gas-phase dissociative electron attachment e⁻ + Hf(NMe2)3(SMe) → Hf(NMe2)3⁻ + SMe by PBE0-D3(BJ)//ωB97X-D3(BJ) (remark: not checked against measurements) -> 0 K thermochemical threshold energy 3.92 eV